DFT results

vacancy-compensated Lu-doped ZrO2 in the antipolar Pbca structure, 12.5% Lu on cation sites, 3.12% V_O on O sites, stress-free, one quasi-random Zr28Lu4O62 cell
functional: GGA-PBEsol
remark: not checked against measurements
shortest axis of the pseudocubic unit cell: 5.069 Å
bpc (apc ≤ bpc ≤ cpc): 5.112 Å
longest pseudocubic axis: 5.239 Å

antipolar orthorhombic (Pbca) HfO2 with Y on 3.12% of the cation sites and Ta on 3.12% of the cation sites, stress-free, one quasi-random Hf30YTaO64 cell
functional: DFT-LDA
remark: not checked against measurements
shortest axis of the pseudocubic unit cell: 4.954 Å
bpc (apc ≤ bpc ≤ cpc): 5.007 Å
longest pseudocubic axis: 5.180 Å

charge-compensated V-doped monoclinic ZrO2 (P21/c) with V on 12.5% of the metal sites and metal vacancies on 3.12% of the metal sites, stress-free, one quasi-random Zr27V4O64 cell
functional: DFT-LDA
remark: not checked against measurements
shortest axis of the pseudocubic unit cell: 5.048 Å
bpc (apc ≤ bpc ≤ cpc): 5.113 Å
longest pseudocubic axis: 5.281 Å

polar orthorhombic (Pca21) Hf0.5Zr0.5O2 with Ga on 6.25% of the cation sites and compensating vacancies on 1.56% of the O sites, clamped to the polar phase's (111) plane at +3% biaxial strain, in its own lowest orientation, one quasi-random Hf15Zr15Ga2O63 cell
functional: r²SCAN+rVV10
remark: not checked against measurements; the best-oriented polar phase is strongly distorted
shortest axis of the pseudocubic unit cell: 5.090 Å
bpc (apc ≤ bpc ≤ cpc): 5.133 Å
longest pseudocubic axis: 5.248 Å

HfO2 in the tetragonal P42/nmc phase with 6.25% silicon substitution on the cation sublattice, clamped to the polar phase's (111) plane at -2% biaxial strain, in its own lowest orientation, one quasi-random Hf30Si2O64 cell
functional: DFT-LDA
remark: not checked against measurements; the tetragonal cell is distorted, and is tetragonal only on average
shortest axis of the pseudocubic unit cell: 4.990 Å
bpc (apc ≤ bpc ≤ cpc): 5.031 Å
longest pseudocubic axis: 5.146 Å

antipolar orthorhombic (Pbca) ZrO2 with Ca on 3.12% of the cation sites and compensating vacancies on 1.56% of the O sites, clamped to the polar phase's (111) plane at 0% biaxial strain, in its own lowest orientation, one quasi-random Zr31CaO63 cell
functional: DFT-LDA
remark: not checked against measurements
shortest axis of the pseudocubic unit cell: 5.003 Å
bpc (apc ≤ bpc ≤ cpc): 5.052 Å
longest pseudocubic axis: 5.218 Å

non-polar orthorhombic (Pbcn) HfO2 with Al on 6.25% of the cation sites and compensating vacancies on 1.56% of the O sites, with the dopants filling adjacent cation planes in turn, normal to the polar phase's c axis, stress-free, Hf30Al2O63 cell
functional: r²SCAN
remark: not checked against measurements
shortest axis of the pseudocubic unit cell: 4.883 Å
bpc (apc ≤ bpc ≤ cpc): 5.195 Å
longest pseudocubic axis: 5.713 Å

Al/Ge co-doped HfO2 (12.5/6.25 cat.%, antipolar o-phase, Pbca) with 3.12% of its O sites vacant for charge balance, stress-free, one quasi-random Hf26Al4Ge2O62 cell
functional: GGA-PBEsol
remark: not checked against measurements
shortest axis of the pseudocubic unit cell: 4.988 Å
bpc (apc ≤ bpc ≤ cpc): 5.025 Å
longest pseudocubic axis: 5.132 Å

P21/c HfO2 with 18.8% of the cations replaced by Dy, charge-balanced by O vacancies at 4.69% site concentration, stress-free, one quasi-random Hf26Dy6O61 cell
functional: DFT-LDA
remark: not checked against measurements
shortest axis of the pseudocubic unit cell: 5.128 Å
bpc (apc ≤ bpc ≤ cpc): 5.160 Å
longest pseudocubic axis: 5.261 Å

Y-doped monoclinic ZrO2 (P21/c) with 6.25% of cation sites doped, charge-compensating O vacancies on 1.56% of O sites and uncompensated O vacancies on a further 3.12%, stress-free, one quasi-random Zr30Y2O61 cell
functional: HSE
remark: not checked against measurements
shortest axis of the pseudocubic unit cell: 5.180 Å
bpc (apc ≤ bpc ≤ cpc): 5.194 Å
longest pseudocubic axis: 5.336 Å

tetragonal (P42/nmc) Hf0.5Zr0.5O2 with Al on 12.5% of the cation sites, Ce on 6.25% of the cation sites and compensating vacancies on 3.12% of the O sites, stress-free, one quasi-random Hf13Zr13Al4Ce2O62 cell
functional: HSE
remark: not checked against measurements; the tetragonal cell is distorted, and is tetragonal only on average
shortest axis of the pseudocubic unit cell: 5.073 Å
bpc (apc ≤ bpc ≤ cpc): 5.078 Å
longest pseudocubic axis: 5.215 Å

t-Hf0.5Zr0.5O2:Ga (P42/nmc) with 12.5% Ga on the cation sublattice and 3.12% charge-compensating V_O on the O sublattice, clamped to the polar phase's (111) plane at +2% biaxial strain, in its own lowest orientation, one quasi-random Hf14Zr14Ga4O62 cell
functional: DFT-LDA
remark: not checked against measurements; the tetragonal cell is distorted, and is tetragonal only on average
shortest axis of the pseudocubic unit cell: 5.041 Å
bpc (apc ≤ bpc ≤ cpc): 5.045 Å
longest pseudocubic axis: 5.160 Å

tetragonal (P42/nmc) Hf0.5Zr0.5O2 with Y on 12.5% of the cation sites and compensating vacancies on 3.12% of the O sites, clamped to the polar phase's (001) plane at -2% biaxial strain, in its own lowest orientation, one quasi-random Hf14Zr14Y4O62 cell
functional: DFT-LDA
remark: not checked against measurements
shortest axis of the pseudocubic unit cell: 4.935 Å
bpc (apc ≤ bpc ≤ cpc): 5.091 Å
longest pseudocubic axis: 5.110 Å

t-ZrO2:Mg (P42/nmc) with 3.12% Mg on the cation sublattice and 1.56% charge-compensating V_O on the O sublattice, clamped to the polar phase's (001) plane at -3% biaxial strain, in its own lowest orientation, one quasi-random Zr31MgO63 cell
functional: r²SCAN+rVV10
remark: not checked against measurements
shortest axis of the pseudocubic unit cell: 4.907 Å
bpc (apc ≤ bpc ≤ cpc): 5.103 Å
longest pseudocubic axis: 5.227 Å

t-HfO2:Y (P42/nmc) with 6.25% Y on the cation sublattice and 1.56% charge-compensating V_O on the O sublattice, clamped to the polar phase's (001) plane at -3% biaxial strain, in its own lowest orientation, one quasi-random Hf30Y2O63 cell
functional: GGA-PBEsol
remark: not checked against measurements
shortest axis of the pseudocubic unit cell: 4.882 Å
bpc (apc ≤ bpc ≤ cpc): 5.084 Å
longest pseudocubic axis: 5.197 Å

antipolar orthorhombic (Pbca) HfO2 with Cd on 3.12% of the cation sites and compensating vacancies on 1.56% of the O sites, stress-free, one quasi-random Hf31CdO63 cell
functional: GGA-PBEsol
remark: not checked against measurements
shortest axis of the pseudocubic unit cell: 4.992 Å
bpc (apc ≤ bpc ≤ cpc): 5.065 Å
longest pseudocubic axis: 5.222 Å

tetragonal (P42/nmc) ZrO2 with Ge on 12.5% of the cation sites, the dopants occupying adjacent cation planes in turn, normal to the b axis of the polar phase, stress-free, Zr28Ge4O64 cell
functional: r²SCAN
remark: not checked against measurements
shortest axis of the pseudocubic unit cell: 5.034 Å
bpc (apc ≤ bpc ≤ cpc): 5.089 Å
longest pseudocubic axis: 5.192 Å

tetragonal ZrO2 (P42/nmc), clamped to the polar phase's (111) plane at -2% biaxial strain, in its own lowest orientation
functional: DFT-LDA
remark: not checked against measurements
shortest axis of the pseudocubic unit cell: 5.008 Å
bpc (apc ≤ bpc ≤ cpc): 5.010 Å
longest pseudocubic axis: 5.109 Å

vacancy-compensated Ca-doped HfO2 in the antipolar Pbca structure, 6.25% Ca on cation sites, 3.12% V_O on O sites, stress-free, one quasi-random Hf30Ca2O62 cell
functional: GGA-PBEsol
remark: not checked against measurements
shortest axis of the pseudocubic unit cell: 4.992 Å
bpc (apc ≤ bpc ≤ cpc): 5.085 Å
longest pseudocubic axis: 5.235 Å

m-ZrO2 (space group P21/c) with uncompensated oxygen vacancies at 1.56% of oxygen sites, stress-free, Zr32O63 cell
functional: DFT-LDA
remark: not checked against measurements
shortest axis of the pseudocubic unit cell: 5.082 Å
bpc (apc ≤ bpc ≤ cpc): 5.187 Å
longest pseudocubic axis: 5.226 Å

non-polar orthorhombic (Pbcn) HfO2 with La on 6.25% of the cation sites and Nb on 6.25% of the cation sites, stress-free, one quasi-random Hf28La2Nb2O64 cell
functional: r²SCAN
remark: not checked against measurements
shortest axis of the pseudocubic unit cell: 4.952 Å
bpc (apc ≤ bpc ≤ cpc): 5.236 Å
longest pseudocubic axis: 5.748 Å

polar orthorhombic (Pca21) HfO2 with Ca on 3.12% of the cation sites and compensating vacancies on 1.56% of the O sites, clamped to the polar phase's (111) plane at -1% biaxial strain, in its own lowest orientation, one quasi-random Hf31CaO63 cell
functional: DFT-LDA
remark: not checked against measurements
shortest axis of the pseudocubic unit cell: 4.966 Å
bpc (apc ≤ bpc ≤ cpc): 5.001 Å
longest pseudocubic axis: 5.163 Å

antipolar orthorhombic Hf0.5Zr0.5O2 (Pbca) with 3.12% N substitution on the anion sublattice and 1.56% compensating vacancies on the O sublattice, stress-free, one quasi-random Hf16Zr16O61N2 cell
functional: r²SCAN+rVV10
remark: not checked against measurements
shortest axis of the pseudocubic unit cell: 5.019 Å
bpc (apc ≤ bpc ≤ cpc): 5.086 Å
longest pseudocubic axis: 5.237 Å

P21/c monoclinic phase of HfO2 with Y dopants on 6.25% of cation sites and Nb co-dopants on 6.25%, stress-free, one quasi-random Hf28Y2Nb2O64 cell
functional: r²SCAN
remark: not checked against measurements
shortest axis of the pseudocubic unit cell: 5.124 Å
bpc (apc ≤ bpc ≤ cpc): 5.192 Å
longest pseudocubic axis: 5.304 Å